crystal	symmetry	theory	remark	E_f [eV atom⁻¹]
CTi₂	P3̄m1, #164	r2SCAN meta-GGA	-	-0.75
La₂PtCu intermetallic	Amm2, #38	MS1	-	-0.69
ordered Al₀.₇₅Ga₀.₂₅O	P1, #1	RPA@r2SCAN	-	-2.48
TaAsO₅	P4/n, #85	SevenNet-0 (machine-learned potential)	-	-2.04
hafnium niobium aluminum carbide (Hf₂NbAlC₄)	Pmmm, #47	r2SCAN meta-GGA	-	-0.64
ruthenium iridium germanide (RuIrGe₂)	P4/mmm, #123	DFT-LDA	-	-0.13
ordered In₀.₈Al₀.₂N	I4̄m2, #119	r2SCAN+D3(BJ)-ATM+SOC	-	-0.38
lithium silver hafnium selenide (LiAg₃HfSe₄)	P4̄3m, #215	r2SCAN meta-GGA	-	-0.78
YBiO2S	P3m1	RPA@r2SCAN	-	-2.30
Ru3Rh	Pm-3m	DFT (PBEsol)	-	0.07
Sc₆N₃SO₂	C2/m, #12	GAM	-	-1.66
In3Ga3As2Sb4	Pmm2	r2SCAN meta-GGA	-	-0.26
lithium strontium copper oxide (LiSr₂CuO₄)	P4/mmm, #123	optB88-vdW	-	-2.33
zinc aluminum boride (ZnAlB₄)	P6/mmm, #191	DFT (PBEsol)	-	0.08
Mg2AlGa3O8	Cm	MACE-MPA-0+D3(BJ) (machine-learned potential)	-	-2.50
MgPb2SnTe3S	Pm	optB86b-vdW	doubtful: it includes the strain energy of another functional's geometry	-0.55